First-principles data

formula  symmetry  case  theory  remark  result  measured
ordered Hg0.5Mg0.5S0.75Se0.25  P3m1  Al_Hg defect (site 1 of 2), x_Al = 25%  DFT-r2SCAN  -  computed widest gap near the Fermi level 0.386 eV; computed gap between filled and empty levels 0.000 eV  -
BiSbTe3  R3m  -  PBE+D3(BJ)  -  lattice constant a 4.330 Å; lattice constant c 30.04 Å  -
ordered In0.25Ga0.75Se0.75S0.25  P3m1  neutral H_i defect, 32-atom cell, μi = μi(pure element)  rev-vdW-DF2  doubtful: it includes the strain energy of another functional's geometry  defect formation energy 1.43 eV  -
HfZrSe4  C2/m  sheet, 1 layer  DFT-PBE  -  ionization energy 5.63 eV  -
W3MoS8  Imm2  Sb substituting for Mo, 1 in 4  PBE+D3(BJ)  -  lattice constant a 3.192 Å; lattice constant b 24.12 Å; lattice constant c 5.531 Å; mean distance from the doped site to its 6 nearest neighbours 2.546 Å; change in volume per atom 1.933 %  -
Pb12S10SeTe  C2/m  -  DFT-PBE  -  mean distance from Se to its 6 nearest neighbours 3.083 Å; mean distance from Te to its 6 nearest neighbours 3.167 Å  -
BiSbSeTe2  P21/m  -  HSE06@PBE  -  computed smallest direct gap 0.599 eV  -
HfPtS2Se2  Imm2  (110) surface, 15.8 Å film  DFT-PBE  -  electron affinity 5.32 eV  -
zincblende indium(III) arsenide(1 1 0) surface  F-43m  13.1 Å thick  RPBE  -  ionization energy 4.78 eV  ionisation energy = 5.37 eV (single crystal, (110) face, 1x1 surface)
Pt3Te2  I4/mmm  free-standing 2D crystal, 3-layer stack  rev-vdW-DF2  doubtful  density of states within about 0.2 eV of the Fermi level 0.425 states/eV per atom  -
body-centered tetragonal indium(0 0 1) surface  -  20.2 Å thick  DFT-PBEsol  doubtful  density of states within about 0.2 eV of the Fermi level 0.411 states/eV per atom  -
sodium nitrite(0 1 0) surface  Imm2  10.8 Å thick  DFT-r2SCAN  -  ionization energy 6.60 eV  -